Computed values

When the reaction SnI* + 3 F* → Sn vacancy + SnF3I(g) at a top Sn atom (originally bonded to 5 O and 1 F) on fluorinated rutile SnO2(110) slab with 9.3 surface F per nm² (1.29 nm^2 surface supercell) is calculated with r2SCAN+rVV10 (remark: not checked against measurements; sensitive to the slab's thickness), the E_des(etch product) is 5.64 eV. We ran ωB97M-V//r2SCAN+rVV10 on the reaction Ga(OCH3)2* + F* → GaF(OCH3)2(g) at the added Ga atom (originally bonded to 6 F) on GaF3(01-12) plus one GaF3 unit (2.01 nm^2 surface supercell) (remark: not checked against measurements) and found that its E_des(etch product) is 3.95 eV.